| formula | space group | functional | average volume per atom [Å3/atom] |
|---|---|---|---|
| C<sub>7</sub>H<sub>5</sub>F<sub>2</sub>NO<sub>2</sub> | P2<sub>1</sub>2<sub>1</sub>2<sub>1</sub>, orthorhombic | r²SCAN+rVV10 | 10 |